The In-Al pair (In_Zn–Al_Zn) in ZnSe (charge state 0, Cs symmetry) was studied in r²SCAN, where its ⟨d(Al–Se)⟩ (defect Al, 3 neighbors, 64-site cell, 1 k-point) equals 2.452 angstrom and its net spin magnetic moment equals 0 μB.